formula & space group & functional & result \\
\hline
tetragonal MoNi6Cu & P4/mmm, tetragonal & r2SCAN & ρλ product along the least favorable axis 22.7 ×10⁻¹⁶ Ω m²; degree of spin polarization of the current -15 % \\
HfNbSnB & P-3m1 & r2SCAN & ρλ product along the least favorable axis 25.6 ×10⁻¹⁶ Ω m² \\
orthorhombic La3NiN & Pnma, orthorhombic & r2SCAN & ρλ product along the least favorable axis 38.4 ×10⁻¹⁶ Ω m² \\
orthorhombic La3Zn3Si & Imm2, orthorhombic & r2SCAN & ρλ product along the least favorable axis 178 ×10⁻¹⁶ Ω m² \\
orthorhombic Fe2HfIn & Pmma, orthorhombic & r2SCAN & ρλ product along the least favorable axis 86.8 ×10⁻¹⁶ Ω m² \\
rhombohedral FeAgZn2 & R-3m, rhombohedral & r2SCAN & ρλ product along the least favorable axis 32.9 ×10⁻¹⁶ Ω m² \\
monoclinic SnSbP & Cm, monoclinic & r2SCAN+rVV10 & ρλ product along the least favorable axis 64.6 ×10⁻¹⁶ Ω m² \\
Sc5InSi2 & I4/mcm & r2SCAN & ρλ product along the least favorable axis 44.1 ×10⁻¹⁶ Ω m²; degree of spin polarization of the current -12 % \\
hexagonal Y6GaSn2 & P-62m, hexagonal & r2SCAN & ρλ product along the least favorable axis 82.7 ×10⁻¹⁶ Ω m²; degree of spin polarization of the current 69 % \\
GdPt2Sn & P63/mmc & r2SCAN & ρλ product along the least favorable axis 24.4 ×10⁻¹⁶ Ω m²; degree of spin polarization of the current -17 % \\
monoclinic Ag3CrF7 & Cm, monoclinic & r2SCAN+U & ρλ product along the least favorable axis 816 ×10⁻¹⁶ Ω m²; degree of spin polarization of the current 100 % \\
AcAu2In2 & I4/mmm & r2SCAN & ρλ product along the least favorable axis 21.5 ×10⁻¹⁶ Ω m² \\
Sc6HfIn & P4/mmm & r2SCAN & ρλ product along the least favorable axis 28.8 ×10⁻¹⁶ Ω m² \\
monoclinic Ti5MnRh6 & P2/m, monoclinic & r2SCAN & ρλ product along the least favorable axis 25.1 ×10⁻¹⁶ Ω m² \\
tetragonal Th8In & I4/mmm, tetragonal & r2SCAN & ρλ product along the least favorable axis 12.1 ×10⁻¹⁶ Ω m² \\
rhombohedral Mg3Cu8In & R3m, rhombohedral & r2SCAN & ρλ product along the least favorable axis 11.3 ×10⁻¹⁶ Ω m² \\
Sc4Ni2Sn5 & P2/m & r2SCAN & ρλ product along the least favorable axis 25.4 ×10⁻¹⁶ Ω m² \\
hexagonal Cu3Sb & P63/mmc, hexagonal & r2SCAN & ρλ product along the least favorable axis 16.6 ×10⁻¹⁶ Ω m² \\
Ca3Mg2In & Cmmm & r2SCAN & ρλ product along the least favorable axis 16.3 ×10⁻¹⁶ Ω m² \\
monoclinic Ti3WAl & C2/m, monoclinic & r2SCAN & ρλ product along the least favorable axis 24.9 ×10⁻¹⁶ Ω m²; degree of spin polarization of the current 7 % \\
monoclinic Yb5Re2O12 & C2/m, monoclinic & r2SCAN & ρλ product along the least favorable axis 399 ×10⁻¹⁶ Ω m²; degree of spin polarization of the current -99 % \\
hexagonal Co6RhPt & P-6m2, hexagonal & r2SCAN & ρλ product along the least favorable axis 10.8 ×10⁻¹⁶ Ω m²; degree of spin polarization of the current 53 % \\
orthorhombic Y3Rh4Si4 & Immm, orthorhombic & r2SCAN & ρλ product along the least favorable axis 37.5 ×10⁻¹⁶ Ω m² \\
rhombohedral La3Mg2Zn7 & R-3m, rhombohedral & r2SCAN & ρλ product along the least favorable axis 17.2 ×10⁻¹⁶ Ω m² \\